Calculated properties

DFT-r2SCAN gives Ni₂BiAs (Pbcm, no. 57) a calculated band gap with spin-orbit coupling of 0.00 eV.